interstitial hydrogen near the interfaces of SiO2 with the two polar faces of Al0.25Ga0.75N, 2.4 Å into the amorphous SiO2 from interface 1, the metal face, (0001), of Al0.25Ga0.75N against SiO2, bonded to 1 O at charge +1, bonded to 1 Al + 1 Si at charge -1 | r²SCAN (remark: one site in one model; one charge is only metastable; the H stays a proton, with its electrons on the stack's own atoms; the same calculation in HSE06 missed its lab check) | +1/0 CTL relative to the Al0.25Ga0.75N VBM 3.25 eV